* m-hafnium oxide, sulfur-vacancy pair (S_O–V_O), on the O site with 3 Hf neighbours at a mean 2.08 Å and the O site with 3 Hf neighbours at a mean 2.08 Å, net spin 1 μB at charge +1 and 0 μB at charge 0, in a metastable form at charge 0: HISS + one-dimensional multiphonon theory with HSE06 coupling (remark: other routes probably dominate; depends on where the coupling is taken; such values missed their lab check badly, and real capture can be far faster) electron-capture cross section of the +1 charge state at 300 K, direct multiphonon process 1.3e-18 cm²
* α-cristobalite SiO2(101) with 4.9 single silanols per nm², Ru atom (in CHO2Ru; bonded to 2 O, and to 2 O of the surface) of the adsorbed product of the step O-Ru(C5H5)* + HCOOH → O-Ru(O2CH)* + CpH (earlier: RuCp2 binds at O-H and loses Cp as CpH), coverage 0.61 per nm²: PBEsol ΔSCF on r2SCAN+rVV10 geometries (remark: its lab check passed, but had no case like this; its calibration, in a metal, may not carry over; the product may have lower forms; about the mean of a spin-split line; less sure for a transition metal in a compound) Ru 3d5/2 binding energy (referenced to the vacuum level of the adsorbate-free surface, calibrated to one measured line) 287.26 eV
* cleavage of CH3CH2I* into C2H5* and I* on the (0001) face of ruthenium predosed with 3.1 Me-amd per square nanometre, 1.59 nm² cell, Me-amd: N,N'-dimethylacetamidinate: rev-vdW-DF2 (remark: this method missed its lab check on clean surfaces' barriers; any barrier to entering the layer is left out) transition-state energy relative to the gas-phase reactant -0.31 eV